First-principles data

According to transition-state theory on rev-vdW-DF2//r²SCAN+rVV10, the reaction RuO4 → RuO3* + O* at a full inhibitor layer of butylamine (bound by BuNH2 → C4H10N* + ½ H2; 2.5 per nm²) on bare Ru(0001) slab (1.57 nm² cell, gas at 10 Pa) (remark: not checked against measurements; from a constrained structure, not a true saddle; its electronic state is in doubt; the product can fall back, so it assumes a further step that takes 1 s; with estimated vibrations) has a log10(r_net / s⁻¹) per site at 150 °C, competing reactions neglected of -2.3, a log10(r_net / s⁻¹) per site at 250 °C, competing reactions neglected of -1.8 and a log10(r_net / s⁻¹) per site at 350 °C, competing reactions neglected of -1.4.
According to transition-state theory on HSE06-D3(BJ)//r²SCAN+rVV10, the reaction O-H* + Ru(EtCp)2 → O-Ru(EtCp)* + EtCpH (Ru(EtCp)2 = bis(ethylcyclopentadienyl)ruthenium) on amorphous HfO2 with 6.7 OH/nm² (1.19 nm² cell, gas at 10 Pa) (remark: r2SCAN+rVV10 missed its lab check on sticking probabilities; crowded by its periodic images; one patch of a glass that a learned potential made) has a log10(r_net / s⁻¹) per site at 150 °C, competing reactions neglected of -16.0, a log10(r_net / s⁻¹) per site at 250 °C, competing reactions neglected of -10.6, a log10(r_net / s⁻¹) per site at 350 °C, competing reactions neglected of -8.0 and a log10(r_net / s⁻¹) per site at 450 °C, competing reactions neglected of -7.1.